DFT results

| formula | symmetry | theory | result |
|---|---|---|---|
| C₁₉H₂₀Ru | P-1 | r2SCAN+rVV10 shifted to the HSE06 gap | refractive index at long wavelengths 1.92; electronic permittivity 3.68; refractive index at 589 nm 1.99; birefringence at long wavelengths 0.135; birefringence at 589 nm 0.205; Abbe number 14 |
| TlCr₂HfO₈ | P2/c | r2SCAN+U | calculated band gap with spin-orbit coupling 0.00 eV |